| formula | space group | system | functional | result |
|---|---|---|---|---|
| NaPO₃ | P2₁/c | - | r2SCAN meta-GGA | largest eigenvalue of κ_lat (r2SCAN, phonon BTE, T = 300 K) 1.38 W/m·K |
| TaCuO₃ | C2/m | temperature: 300 | r2SCAN meta-GGA | largest eigenvalue of κ_lat (r2SCAN, phonon BTE, T = 300 K) 4.95 W/m·K; direction-averaged phonon thermal conductivity of the isotopically pure crystal at 300 K from the Boltzmann transport equation with r2SCAN 3.09 W/m·K; four-phonon scattering fraction for heat-carrying modes at 300 K from the Boltzmann transport equation with r2SCAN 17.2 %; MFP below which phonons contribute 50% of κ_lat at 300 K (r²SCAN, BTE) 46.0 nm; lattice thermal conductivity along the a axis at 300 K from the Boltzmann transport equation with r2SCAN 3.45 W/m·K; b-axis lattice thermal conductivity at 300 K from the Boltzmann transport equation with r2SCAN 2.52 W/m·K |
| CdCuAgSiS₄ | I4̄ | - | r2SCAN meta-GGA | largest eigenvalue of κ_lat (r2SCAN, phonon BTE, T = 300 K) 1.78 W/m·K |
| MoCaSr₂O₆ | P2₁/c | - | r2SCAN meta-GGA | largest eigenvalue of κ_lat (r2SCAN, phonon BTE, T = 300 K) 2.62 W/m·K |
| chalcopyrite AlCuS₂ | - | - | r2SCAN meta-GGA | largest eigenvalue of κ_lat (r2SCAN, phonon BTE, T = 300 K) 7.02 W/m·K |
| ScNaCl₄ | Pbcn | - | r2SCAN meta-GGA | largest eigenvalue of κ_lat (r2SCAN, phonon BTE, T = 300 K) 1.10 W/m·K |
| GaZnCuTe₃ | Cm | - | r²SCAN+rVV10 | largest eigenvalue of κ_lat (r2SCAN, phonon BTE, T = 300 K) 12.86 W/m·K |
| arsenopyrite-type FeAsTe | - | - | r2SCAN meta-GGA | largest eigenvalue of κ_lat (r2SCAN, phonon BTE, T = 300 K) 19.57 W/m·K |